Computed values

Within DFT (r2SCAN), an In atom (neighbours O at 2.06, 2.08, 2.10 and 2.23 Å; nearest metal Zn at 3.00 Å; 2.46 Å from the defect) at an O vacancy holding two H (charge +1; as H2; the missing O was bonded to 2 In, 1 Ga and 1 Zn; nearest metals Zn at 2.2 Å, Ga at 2.3 Å, In at 2.6 Å, In at 2.6 Å and Ga at 3.2 Å) in low-density amorphous structure of InGaZnO4 at 4.75 grams per cubic centimetre (remark: a learned potential made the glass; this form is never the stable one in HSE06) is found to have a s contribution to the local spin moment in the PAW sphere of 0.005 electrons, a p component of the local spin magnetization in the PAW sphere of 0.004 electrons and a d-projected spin population within the atomic PAW sphere of 0.003 electrons.